Within transition-state theory on r²SCAN+rVV10, a single Pt adatom on Cu(110) (remark: this method missed its lab check on barriers) is found to have a per-path rate constant for hopping in the direction with the second-lowest barrier at 25 °C of 2.1e-24 s⁻¹, a per-path rate constant for hopping in the direction with the second-lowest barrier at 100 °C of 3.6e-17 s⁻¹, a per-path rate constant for hopping in the direction with the second-lowest barrier at 250 °C of 6.4e-09 s⁻¹ and a per-path rate constant for hopping in the direction with the second-lowest barrier at 400 °C of 0.00024 s⁻¹.